Simulation summary

formula & space group & system & method & result & experiment \\
\hline
Si2CGe & P3m1 & - & DFT (PBEsol) & unit cell dimension a 3.491 Å; cell length c 5.947 Å; theoretical density 3.726 g/cm^3; mean distance to the closest neighbouring atom 2.046 Å; closest atom–atom distance 1.911 Å & - \\
SnSi3C4 & P3m1 & Sb substituting for Si (site 2 of 3), 1 in 12 & DFT (PBEsol) & unit cell dimension a 3.237 Å; cell length c 10.58 Å; ⟨dNN⟩ (dopant site, 4-fold coordination) 2.116 Å; ΔV_atom/V_atom 2.869 % & - \\
chalcopyrite zinc germanium arsenide & - & - & DFT (LDA) & unit cell dimension a 5.596 Å; cell length c 11.09 Å; theoretical density 5.506 g/cm^3; mean distance to the closest neighbouring atom 2.410 Å; closest atom–atom distance 2.405 Å & a = 5.672, c = 11.153 Å (chalcopyrite, 298 K), density 5.32 g/cm³ (chalcopyrite) \\
monoclinic ScGa3Al2N6 (scandium gallium aluminum nitride) & Cm & - & DFT (r2SCAN) & unit cell dimension a 11.70 Å; b-axis length 3.212 Å; cell length c 7.620 Å; angle between the a and c axes of the conventional cell 104.2 ° & - \\
Hf3Ge2 & P4/mbm & - & DFT (PBEsol) & unit cell dimension a 7.098 Å; cell length c 3.655 Å & a = 7.06, c = 3.72 Å (U3Si2 type) \\
monoclinic In5PAs4 & Cm & Zn dopant on an In site (ZnIn) (site 1 of 5), doped with 20% zinc & DFT (r2SCAN) & unit cell dimension a 14.00 Å; b-axis length 4.195 Å; cell length c 10.37 Å; ⟨dNN⟩ (dopant site, 4-fold coordination) 2.440 Å; ΔV_atom/V_atom -5.131 % & - \\
trigonal Mg2CdZnO4 (magnesium cadmium zinc oxide) & P3m1 & - & DFT (PBE) & unit cell dimension a 3.362 Å; cell length c 10.92 Å & - \\
trigonal Nb4Se7Te & P3m1 & Sc dopant on a Nb site (ScNb) (site 4 of 4), on 1 of 12 sublattice sites & PBE+D3(BJ) & unit cell dimension a 3.472 Å; cell length c 24.72 Å; ⟨dNN⟩ (dopant site, 6-fold coordination) 2.675 Å; ΔV_atom/V_atom 1.095 % & - \\